1. TaNbCN [Pmm2]: PET-OMat-S (machine-learned potential) formation enthalpy -0.75 eV per atom